TaSi$_{2}$ (space group No. 139) was studied in DFT (PBEsol), where its N(E) within ~0.4 eV of E$_{F}$ equals 0.280 states/eV per atom.
Within BLYP, the (10-10) surface of Be3N2 (space group P63/mmc) (4.9 Å film) is found to have a valence band maximum below the vacuum level of 4.80 eV.
Within hybrid DFT (HSE06), the (11-20) surface of CoCuAl3 (space group R3m) (4.1 Å film) is found to have a total magnetic moment per atom of 0.37 μB per atom.
Within DFT (PBEsol), a neutral Li interstitial in cubic perovskite SrTiO$_{3}$ (40-atom supercell, referenced to the pure elements) (remark: doubtful: the cell's symmetry or starting geometry may have kept it from a lower structure) is found to have a formation energy E$_{f}$ of 0.77 eV.